Calculated properties

crystal & space group & method & remark & result \\
\hline
Ca5AgO6 & C2/m & r2SCAN & - & elastic constant (C44) 59.0 GPa; elastic constant (C55) 66.2 GPa; elastic constant (C66) 58.9 GPa; elastic constant (C15) 10.7 GPa; elastic constant (C25) 5.4 GPa; elastic constant (C35) 15.5 GPa \\
Y2Mg3Au9 & C222 & r2SCAN & - & mean interband ε2 from 800 to 2500 nm 38 \\
NbI$_{5}$ (niobium pentaiodide) & #2 & r²SCAN+rVV10 shifted to the HSE06 gap & - & calculated onset above band gap 0.12 eV; onset of direct absorption at 10 per μm 1.56 eV; direct absorption at 589 nm 47 per μm; efficiency of an ideal solar cell 0.5 μm thick by direct absorption 29.4 % \\
ordered TiTe$_{1.5}$Se$_{0.5}$ & #164 & r²SCAN+rVV10 & - & shear modulus 19.7 GPa; Young's modulus 48.4 GPa; Poisson ratio 0.23; density 5.89 g/cm³; hydrostatic bulk modulus 25.6 GPa; universal anisotropy index 1.8 \\
AgScSi2O6 & C2/c & r²SCAN + SOC & - & valence spin splitting 0.00 meV; valence spin splitting coefficient α 0.00 eV Å; conduction spin splitting 0.00 meV; conduction spin splitting coefficient α 0.00 eV Å \\
Nb2Ni3Ga & P63/mmc & r2SCAN & - & interband ε2 (3 eV) 16; interband ε2 (5 eV) 8.2 \\
AgMg$_{2}$Pd & #225 & r2SCAN & - & formation energy -0.46 eV per atom \\
H$_{4}$NaO$_{8}$PS & #4 & r²SCAN+rVV10 & - & elastic constant (C11) 47.1 GPa; elastic constant (C12) 28.0 GPa; elastic constant (C13) 19.1 GPa; elastic constant (C22) 47.5 GPa; elastic constant (C23) 22.0 GPa; elastic constant (C33) 38.7 GPa \\
AlZn$_{2}$ & #139 & r2SCAN & - & mean Bader basin volume (Zn) 15.6 Å³; mean Bader basin volume (Al) 14.0 Å³ \\
Al$_{2}$FeHf$_{6}$ & #189 & r2SCAN & - & plasma frequency 3.06 eV; rms Fermi velocity 2.81 ×10⁵ m/s; resistivity times mean free path 17.7 ×10⁻¹⁶ Ω m²; lowest plasma frequency 1.55 eV; highest plasma frequency 4.83 eV; resistivity times mean free path along best axis 8.42 ×10⁻¹⁶ Ω m² \\
BaGePt & #198 & r2SCAN & metallic, and in good metals electrons carry most of the heat & electronic thermal conductivity by Wiedemann Franz at 300 K 20 W/(m K); bulk over shear modulus 2.95; longitudinal sound speed 3.52 km/s; transverse sound speed 1.70 km/s; mean sound speed 1.91 km/s; Debye temperature 192 K; minimum lattice thermal conductivity 0.44 W/(m K) \\
CrFLaO$_{4}$ & #12 & r2SCAN & - & formation energy -2.87 eV per atom \\
Co$_{5}$NiO$_{12}$ & #2 & r²SCAN+U+rVV10 & - & field gradient Vzz (Ni) -2.84 ×10²¹ V/m²; field gradient's asymmetry (Ni) 0.19; quadrupole coupling size (Ni) 11.1 MHz; highest NQR line (Ni) 5.59 MHz \\
CuNi$_{3}$ & #123 & r2SCAN & - & log moment slope with log volume 0.85; hydrostatic bulk modulus 203 GPa \\
AgIn$_{2}$La & #63 & r2SCAN & - & nearest neighbours (Ag–In) 2.93 Å; nearest neighbours (In–In) 2.93 Å; nearest neighbours (La–Ag) 3.29 Å \\
RbCr2F7 & P2/m & r²SCAN+U & - & nearest neighbours (Cr–F) 1.83 Å; nearest neighbours (Rb–F) 2.78 Å \\